Simulation summary

When Mg15ZnO16 (P4/mmm) (at 600 K) is calculated with DFT (r2SCAN), the lattice contribution to the thermal conductivity along a within one grain of size 100 nm is 8.8 W m-1 K-1, the intragrain lattice thermal conductivity along b for a grain size of 100 nm is 8.8 W m-1 K-1 and the grain-interior phonon thermal conductivity parallel to c at 100 nm grain size is 8.5 W m-1 K-1. We ran DFT (r2SCAN) on SmPS4 (I41/acd) (at 300 K) and found that its lattice contribution to the thermal conductivity along a within one grain of size 100 nm is 1.2 W m-1 K-1, its intragrain lattice thermal conductivity along b for a grain size of 100 nm is 1.2 W m-1 K-1 and its grain-interior phonon thermal conductivity parallel to c at 100 nm grain size is 1.2 W m-1 K-1. We ran DFT (r2SCAN) on Y4Zr3O12 (P-1) (at 600 K) and found that its lattice contribution to the thermal conductivity along a within one grain of size 100 nm is 2.7 W m-1 K-1, its intragrain lattice thermal conductivity along b for a grain size of 100 nm is 3.1 W m-1 K-1 and its grain-interior phonon thermal conductivity parallel to c at 100 nm grain size is 2.5 W m-1 K-1. When K4Cu2SbAs (Amm2, no. 38) (for T = 300 K) is calculated with r²SCAN+rVV10, the lattice contribution to the thermal conductivity along a within one grain of size 100 nm is 0.95 W m-1 K-1, the intragrain lattice thermal conductivity along b for a grain size of 100 nm is 0.94 W m-1 K-1 and the grain-interior phonon thermal conductivity parallel to c at 100 nm grain size is 0.84 W m-1 K-1. When CaC2O2N2 (R3c, no. 161) (for T = 300 K) is calculated with DFT (r2SCAN), the lattice contribution to the thermal conductivity along a within one grain of size 100 nm is 0.91 W m-1 K-1, the intragrain lattice thermal conductivity along b for a grain size of 100 nm is 0.91 W m-1 K-1 and the grain-interior phonon thermal conductivity parallel to c at 100 nm grain size is 0.79 W m-1 K-1. When Ba2SnSb2 (Cmc21, no. 36) (for T = 300 K) is calculated with r²SCAN+rVV10, the lattice contribution to the thermal conductivity along a within one grain of size 100 nm is 1.3 W m-1 K-1, the intragrain lattice thermal conductivity along b for a grain size of 100 nm is 0.61 W m-1 K-1 and the grain-interior phonon thermal conductivity parallel to c at 100 nm grain size is 0.67 W m-1 K-1. When La3InS6 (P21212, no. 18) (for T = 600 K) is calculated with DFT (r2SCAN), the lattice contribution to the thermal conductivity along a within one grain of size 100 nm is 0.73 W m-1 K-1, the intragrain lattice thermal conductivity along b for a grain size of 100 nm is 0.67 W m-1 K-1 and the grain-interior phonon thermal conductivity parallel to c at 100 nm grain size is 1.1 W m-1 K-1. We ran r²SCAN+U on FeNbO4 (C2/m, no. 12) (for T = 300 K) and found that its lattice contribution to the thermal conductivity along a within one grain of size 100 nm is 4.5 W m-1 K-1, its intragrain lattice thermal conductivity along b for a grain size of 100 nm is 7.7 W m-1 K-1 and its grain-interior phonon thermal conductivity parallel to c at 100 nm grain size is 4.2 W m-1 K-1.